CF2 adsorbed on bare monoclinic HfO2(-111), coverage 0.76 per nm², intact / r2SCAN+rVV10 (remark: at best metastable, as a reacted form is lower in r2SCAN+rVV10) / Q_Bader(adsorbate), net -0.02 e / vacuum energy level shift on adsorption 0.65 eV
Mo(cyclo-CCHCHCHCH)(CO)₂(NO) adsorbed on the Mo(111) surface / rev-vdW-DF2 / adsorbate net charge from Bader charge analysis -3.23 e / Δφ on adsorption at 1.55 nm² per adsorbate -0.04 eV / highest harmonic vibrational frequency of the adsorbate 3158 cm-1
trisilylamine adsorbed on β-Si3N4(0001) with 6.0 NH2 and 6.0 NH per nm², not dissociated, surface concentration 0.67E14 cm-2 / r2SCAN+rVV10 / Q_Bader(adsorbate), net -0.03 e / vacuum energy level shift on adsorption 0.31 eV
CH₃NC(CH₃)NC on Cu(111) / rev-vdW-DF2 / adsorbate net charge from Bader charge analysis -0.51 e / Δφ on adsorption at 0.9 nm² per adsorbate -1.15 eV / highest harmonic vibrational frequency of the adsorbate 3064 cm-1
atomic O adsorbed on Ru(0001) precovered with 1.3 dmpd per nm², 1.59 nm² cell, dmpd: 2,4-dimethylpentadienyl / rev-vdW-DF2 / adsorbate net charge from Bader charge analysis -0.88 e / change in work function due to adsorption 0.01 eV / highest harmonic vibrational frequency of the adsorbate 469 cm-1
AlMe2F adsorbed on α-cristobalite SiO2(101) with 4.9 single silanols per nm², not dissociated, surface concentration 0.61E14 cm-2 / r2SCAN+rVV10 / Q_Bader(adsorbate), net 0.03 e / vacuum energy level shift on adsorption 0.12 eV
Ni(tmeda) adsorbed on Ni/Si-terminated NiSi(111), tmeda: tetramethylethylenediamine / rev-vdW-DF2 / adsorbate net charge from Bader charge analysis -0.09 e / Δφ on adsorption at 1.16 nm² per adsorbate -1.91 eV / highest harmonic vibrational frequency of the adsorbate 3045 cm-1
PhSH adsorbed on hydroxylated anatase TiO2(001), with 4.7 terminal OH per nm², not dissociated, surface concentration 0.78E14 cm-2 / r2SCAN+rVV10 (remark: the real surface's reconstruction is left out) / Q_Bader(adsorbate), net 0.10 e / vacuum energy level shift on adsorption -0.08 eV